Computed values

1. stannite Cu2ZnSiTe4: hybrid DFT (HSE06) V/N 26.9 Å^3/atom
2. Ge2SnS2Te (Cm): HSEsol V/N 23.4 Å^3/atom